First-principles data

crystal & case & theory & remark & E$_{mix}$ (reference: SnGeO$_4$ and SnGeSe$_4$ sheets of the same type) [meV/atom] \\
\hline
Sn$_2$Ge$_2$Se$_5$O$_3$ & nanosheet & PW91 & doubtful: it includes the strain energy of another functional's geometry & 175.9 \\